Computed values

zinc-blende SiGe (space group F-43m), vacancy of Ge next to interstitial O, an ordered alloy, charge 0, C2v symmetry, local vibrational mode: the 5th highest of 5, in a phonon gap
functional: r2SCAN meta-GGA
fraction of the mode's kinetic energy localized on the defect's O atom: 0.49
normalized kinetic energy distribution (KED) weight of the Ge atom contributing most to the mode out of 4 nearby: 0.08
mode kinetic energy fraction on the 2nd-largest contributor of 4 nearby Ge atoms: 0.07
squared amplitude of the normalized mass-weighted eigenvector on a nearby Ge atom (3rd largest value among 4 such atoms): 0.07
fraction of the mode's kinetic energy on a nearby Ge atom (4th largest contribution among 4 such atoms): 0.07
mode KE fraction on one Si at 1.69 Å from defect O (higher of 2 values): 0.03